First-principles data

formula & space group & system & method & remark & result \\
\hline
F6HgNa3 & #146 & point defect In_Hg, 1/4 substitution & r2SCAN+D3(BJ)+SOC & doubtful: the average over energy may be far from the value at the Fermi level itself, and can even change the other way & mean density of states in a window of roughly ±0.4 eV centred on EF 0.415 states/eV per atom \\
Al2Pt4ScY & #187 & - & AM05 & - & mean density of states in a window of roughly ±0.4 eV centred on EF 0.499 states/eV per atom \\
W2B & I4/mcm & Mn substituting for W, 6.25% Mn & PBEsol & - & mean density of states in a window of roughly ±0.4 eV centred on EF 0.548 states/eV per atom; spin polarisation in the vicinity of the Fermi level -2.44 %; total magnetization of the cell 1.544 μB; largest local spin magnetic moment μ_spin 1.405 μB \\
Hf2MgPd9 & #123 & neutral point defect Vac_Pd (site 2 of 4), 24 atoms per supercell & HSE06 & - & mean density of states in a window of roughly ±0.4 eV centred on EF 0.248 states/eV per atom \\
C2GaTa3 & #194 & - & HSE06 & - & mean density of states in a window of roughly ±0.4 eV centred on EF 0.148 states/eV per atom \\
AsTeY & #129 & neutral point defect Y_Te, 48 atoms per supercell & AM05 & doubtful: the cells may differ in a second way, such as a distortion that only some of them made, so their differences needn't come from the stated change & mean density of states in a window of roughly ±0.4 eV centred on EF 0.245 states/eV per atom \\
Cu2Fe2La3Si4 & #71 & neutral point defect Vac_Fe, 33 atoms per supercell & r2SCAN & - & mean density of states in a window of roughly ±0.4 eV centred on EF 0.652 states/eV per atom \\
Hf3Ir12Ti & #123 & - & TM & - & mean density of states in a window of roughly ±0.4 eV centred on EF 0.735 states/eV per atom \\
LuO6Sr2W & #12 & - & r2SCAN & - & mean density of states in a window of roughly ±0.4 eV centred on EF 0.370 states/eV per atom \\
PSSb2Sc4 & #10 & neutral point defect S_P, 32 atoms per supercell & PBEsol & - & mean density of states in a window of roughly ±0.4 eV centred on EF 0.409 states/eV per atom \\
Bi3In3Se8 & #166 & point defect Ge_Bi, 1/6 substitution & PBEsol & - & mean density of states in a window of roughly ±0.4 eV centred on EF 0.209 states/eV per atom \\
B2BaLaPt8 & #191 & - & HSE06 & - & mean density of states in a window of roughly ±0.4 eV centred on EF 0.258 states/eV per atom \\
InNi4Zr & #216 & - & HSE06 & - & mean density of states in a window of roughly ±0.4 eV centred on EF 0.581 states/eV per atom \\
Ti2Mo3Si4 & P21/c & Sb substituting for Si (next to 4 Mo, 1 Si and 4 Ti), 1 in 16 & HSE06 & - & mean density of states in a window of roughly ±0.4 eV centred on EF 0.489 states/eV per atom \\
TaTiW2 & #164 & neutral point defect Vac_W (next to 4 Ti and 4 W), 36 atoms per supercell & PBEsol & - & mean density of states in a window of roughly ±0.4 eV centred on EF 1.051 states/eV per atom \\
Ni6Zn2C & Fm-3m & Ag substituting for Zn, 1 in 8 & LDA & doubtful & mean density of states in a window of roughly ±0.4 eV centred on EF 0.635 states/eV per atom \\
AsCuGeZr & #129 & point defect Si_Ge, x_Si = 12.5% & LDA & - & mean density of states in a window of roughly ±0.4 eV centred on EF 0.191 states/eV per atom \\
epsilon-Ti2N & P42/mnm & - & rev-vdW-DF2 & - & mean density of states in a window of roughly ±0.4 eV centred on EF 0.524 states/eV per atom \\
Al2As5GaIn2 & #12 & - & LDA & - & mean density of states in a window of roughly ±0.4 eV centred on EF 0.466 states/eV per atom \\
InPd2Sr5 & #69 & point defect Ba_Sr (3-fold site), 1/20 substitution & HSE06 & - & mean density of states in a window of roughly ±0.4 eV centred on EF 0.441 states/eV per atom \\
MgV2O4 & P3m1 & Ti substituting for V (site 6 of 6), 1 in 12 & PBEsol & - & mean density of states in a window of roughly ±0.4 eV centred on EF 0.572 states/eV per atom; spin polarisation in the vicinity of the Fermi level 68.90 %; total magnetization of the cell 21.87 μB; largest local spin magnetic moment μ_spin 1.688 μB \\
Au4GeMg5 & #123 & neutral point defect Vac_Mg (site 2 of 3), 40 atoms per supercell & r2SCAN & - & mean density of states in a window of roughly ±0.4 eV centred on EF 0.265 states/eV per atom \\
Al2Ge4La2Sr & #8 & - & PBEsol & - & mean density of states in a window of roughly ±0.4 eV centred on EF 0.459 states/eV per atom; enthalpy of mixing ΔH_mix from the C2/m end members Sr3Al2Ge4 and La3Al2Ge4 26.01 meV atom⁻¹ \\
Mo11W & #71 & neutral point defect W_Mo (site 2 of 5), 24 atoms per supercell & r2SCAN+SOC & - & mean density of states in a window of roughly ±0.4 eV centred on EF 0.575 states/eV per atom \\
SrCaHf2Sb4 & P2/m & - & LDA & - & mean density of states in a window of roughly ±0.4 eV centred on EF 0.259 states/eV per atom \\
AlTi5Zn2 & #139 & - & LDA & - & mean density of states in a window of roughly ±0.4 eV centred on EF 1.040 states/eV per atom \\
Ir8SiO15 & P1 & far pair & LDA & - & mean density of states in a window of roughly ±0.4 eV centred on EF 0.570 states/eV per atom \\
PtSeTe & #11 & point defect P_Te, x_P = 12.5% & optB88-vdW & - & mean density of states in a window of roughly ±0.4 eV centred on EF 0.296 states/eV per atom \\
AuNSr6 & #12 & - & HISS & - & mean density of states in a window of roughly ±0.4 eV centred on EF 0.609 states/eV per atom \\
C2GeSiTa4 & #187 & - & HSE06 & - & mean density of states in a window of roughly ±0.4 eV centred on EF 0.271 states/eV per atom \\
GaPtSr & #187 & - & SCAN & - & mean density of states in a window of roughly ±0.4 eV centred on EF 0.591 states/eV per atom \\
Al3Co2Ni & #123 & - & mBEEF & - & mean density of states in a window of roughly ±0.4 eV centred on EF 0.507 states/eV per atom \\